Calculated properties

PdCo2S4 (Fd-3m) / PET-OMat-S (machine-learned potential) / enthalpy of formation: -0.4 eV/atom